## RuTaS4 (space group Amm2)
r2SCAN+rVV10 results
nearest-neighbour bond length d(Ru–S): 2.38 Å
nearest-neighbour bond length d(Ta–S): 2.41 Å